Sr2PdAu3Zn4 in P-4m2, tetragonal
functional: r2SCAN meta-GGA
absorption of a small sphere in water (400 to 700 nm): 25 μm²/μm³
absorption of a small sphere in water (700 to 1350 nm): 4.1 μm²/μm³

CaMgSi2 in Pnma
functional: r2SCAN meta-GGA
states at the Fermi level: 0.19 per eV per atom